| Compound | Symmetry | Case | Method | Remark | Ionization energy [eV] |
|---|---|---|---|---|---|
| SiO2 | - | (001) surface slab, about 7 Å thick | HSE06@PBE | - | 9.5 |
| Ga2TeSe | P63mc | sheet, 3 layers | LDA | doubtful | 5.7 |